Computed values

r²SCAN gives a random alloy of AlₓMn₁₋ₓAs (x = 0.733) (No. 216) a mixing enthalpy of 32.0 meV atom⁻¹, a mixing enthalpy interaction parameter of 0.327 eV per shared site, a net spin magnetic moment per atom of 0.53 μB/atom, a density of 3.94 g/cc and a V/V_Vegard − 1 of 0.1 %.
r2SCAN+rVV10 predicts that the Sr₃As₄(100) surface (No. 43) (terminated by 2 As, with 3 Sr beneath, from the bulk band edges) has a valence band maximum below the vacuum level of 4.0 eV.
r²SCAN predicts that the HP2-silicon disulfide(100) surface (No. 14) (terminated by half a layer of Si, with 0.5 S (out of 2 S), 1.5 S (out of 2 S), half a layer of Si and S beneath) has a theoretical energy gap at the surface of 2.98 eV.
r2SCAN with HSE06 band edges gives Ga-site Cr (Cr(Ga)) in α-quartz-type gallium arsenate a number of unpaired electrons (q = +3) of 0.00, a number of unpaired electrons (q = +2) of 1, a number of unpaired electrons (q = +1) of 2, a number of unpaired electrons (q = 0) of 3, a number of unpaired electrons (q = -1) of 4 and a number of unpaired electrons (q = -3) of 2.
HSE06 predicts that the vacancy–W complex (V(Zr)–W(Hf)) in ordered Hf₀.₅Zr₀.₅O₂ (No. 7) (ordered alloy) (remark: a level of W_Hf–v_Zr may be missing) has a charge-state transition level (0/2-) referenced to the VBM of 1.63 eV, a charge-state transition level (0/2-) under the CBM of 3.95 eV, a charge-state transition level (2-/3-) referenced to the VBM of 3.70 eV, a charge-state transition level (2-/3-) under the CBM of 1.88 eV, a charge-state transition level (3-/4-) referenced to the VBM of 4.39 eV and a charge-state transition level (3-/4-) under the CBM of 1.20 eV.
HSE06 gives a Ti monovacancy (V(Ti)) in Bi₂Ti₂O₇ (bismuth pyrotitanate) (No. 12) (remark: further charges may be stable) a charge-state transition level (3+/2+) referenced to the VBM of 0.57 eV, a charge-state transition level (3+/2+) under the CBM of 3.28 eV, a charge-state transition level (2+/0) referenced to the VBM of 0.82 eV, a charge-state transition level (2+/0) under the CBM of 3.03 eV, an acceptor ionization energy (0/-) of 1.46 eV and a charge-state transition level (0/-) under the CBM of 2.39 eV.
r2SCAN with HSE06 band edges predicts that an O monovacancy (V(O)) in Li₈PbO₆ (octalithium plumbate) (No. 148) (remark: further charges may be stable) has an emission bandwidth at 300 K for electron capture by a center of charge +2 of 0.70 eV.
r2SCAN with HSE06 band edges predicts that C-site Zn (Zn(C)) in 4H-silicon carbide (No. 186) (2b site (1/3, 2/3, 0.44)) (remark: further charges may be stable) has a charge-state transition level (+/0) referenced to the VBM of 1.73 eV, a donor ionization energy (+/0) of 1.41 eV, an acceptor ionization energy (0/-) of 2.38 eV, a charge-state transition level (0/-) under the CBM of 0.76 eV, a charge-state transition level (-/2-) referenced to the VBM of 2.88 eV and a charge-state transition level (-/2-) under the CBM of 0.26 eV.
HSE06 predicts that a Se monovacancy (V(Se)) in Na₃Tm₂InSe₆ (No. 12) (Wyckoff 8j, x = 0.24, y = 0.34, z = 0.73) (remark: further charges may be stable; 4f levels left out) has a charge-state transition level (2+/0) referenced to the VBM of 1.42 eV and a charge-state transition level (2+/0) under the CBM of 0.78 eV.
HSE06 predicts that the (11-1) surface of Cu2B2SeS3 (C2) (ending in S over Cu, from the bulk band edges) has a conduction band minimum below the vacuum level of 3.2 eV.
r2SCAN+rVV10 gives CuTaS₃ (No. 11) a monolayer ionization energy of 6.01 eV, a 1L electron affinity of 5.64 eV, a layer thickness d (between outermost atomic centres) of 7.36 angstrom, a basal spacing of the crystal of 9.75 angstrom and a shortest interatomic distance between layers of 3.54 angstrom.
r2SCAN with HSE06 band edges gives O-site F (F(O)) in KTP-type potassium germanyl phosphate (site 4a: 0.23 0.55 0.69) a charge-state transition level (+/-) referenced to the VBM of 4.33 eV and a charge-state transition level (+/-) under the CBM of 1.31 eV.